DFT results

At the r²SCAN+rVV10 level, NaIrCl6 in C2/c shows an E_f of -0.97 eV per atom.
At the r²SCAN+rVV10 level, Cs2CuRb3Sb2 in R-3m, #166 shows an E_f of -0.49 eV per atom.
According to r²SCAN, Ga8Pd3Sr3 in Immm, #71 has an E_f of -0.62 eV per atom.
According to r²SCAN, GaGeRu2 in P4/mmm, #123 has an E_f of -0.29 eV per atom.
At the r²SCAN level, Cs2O4W in Pnma, #62 shows an E_f of -2.38 eV per atom.
At the r²SCAN level, Cu3ZnZr in P21/m, #11 shows an E_f of -0.16 eV per atom.
According to r²SCAN+rVV10, C16H18 in C2/c has an E_f of -0.07 eV per atom.
According to r²SCAN+rVV10, BaBr6Zr in C2/m, #12 has an E_f of -1.90 eV per atom.